With r2SCAN, we obtain for the (11-20) surface of SnGe (space group P63mc) (6.5 Å film, hydrogen-capped) a CBM depth below vacuum of 3.11 eV.

Calculations on a Bi dopant on a Te site (BiTe) (site 2 of 2) in Zr2SSe2Te (space group P3m1, trigonal) (site fraction 1/8) with r2SCAN (remark: doubtful: it includes the strain energy of another functional's geometry) yield an energy of substitution of 1.49 eV.

Calculations on SnSiC2 (space group P3m1) with PET-OMat-S (machine-learned potential) yield a formation enthalpy of 0.42 eV per atom.

With LDA, we obtain for a neutral Sn-on-Te antisite defect (SnTe) in cubic SnTe (32-atom host supercell) a mean radial displacement of the defect's first coordination shell (positive outward) of -0.086 Å and a maximum host-atom displacement of 0.086 Å.

With PET-OMat-S (machine-learned potential), we obtain for a (11-20)-oriented ordered Zr0.5Ti0.5Ge surface (space group P-6m2, hexagonal) (slab thickness = 5.9 Å) a specific surface energy of 1.59 J/m².

Calculations on MgLaAuAl (space group F-43m) with revPBE yield a bulk modulus K of 57 GPa.

Calculations on Hf3Sn3S6TeSe5 (space group P31m, trigonal) with PBE yield a hole effective mass (harmonic mean over directions) of 0.305 m0.

With AM05, we obtain for a (100)-oriented VRuO4 surface (space group Cmmm, orthorhombic) (slab thickness = 13.0 Å) an E_vac − EF of 5.22 eV.